Calculated properties

| Crystal | Space group | System | Method | Remark | Fermi contact contribution to the ⁶³Cu hyperfine coupling [MHz] |
|---|---|---|---|---|---|
| monoclinic HfO2 | P21/c | N on O's site next to interstitial Cu, charge +1, spin 1/2, on the O site with 3 Hf at a mean 2.08 Å, about C1 symmetry, nucleus: Cu with 1 N at 1.90 Å, 3 O at 1.94 to 1.95 Å and 2 Hf at 2.52 to 2.54 Å, part of the defect and with the most spin | HSE06 | transition-metal guests' couplings missed their lab check; much of the isotropic part may be the PAW potential's error; the orbital term is left out, and may be large | -244 |
| α-quartz SiO2 | No. 154 | S–Cu complex (S(O)–Cu(i)), charge 0, spin 1/2, about C1 symmetry, nucleus: Cu with 2 O at 2.15 to 2.22 Å, 1 S at 2.22 Å and 1 Si at 2.26 Å, part of the defect and with the most spin | DD-PBE0 on HSE06 geometries | transition-metal guests' couplings missed their lab check; this charge is never the stable one; much of the isotropic part may be the PAW potential's error; the orbital term is left out, and may be large | 1221 |